Simulation summary

## ScTi2N2 (Immm), (010) surface, 8.2 Å film
HSE06 results
average DOS within approximately ±0.2 eV of the Fermi level: 0.309 states/eV per atom

## Nb4Pt (C2/m)
r²SCAN results
average DOS within approximately ±0.2 eV of the Fermi level: 0.780 states/eV per atom